DFT (r2SCAN) predicts that a Zn atom (bonded to 3 O at 1.84 to 1.90 Å) in low-density a-InGaZnO4 (ρ = 5.24 g/cm³) (pristine, quenched model 4) (remark: such values missed their lab check; a learned potential made the glass) has a ⁶⁷Zn quadrupole coupling C_Q (eQV_zz/h) of 54.9 MHz and an EFG asymmetry parameter η of 0.19.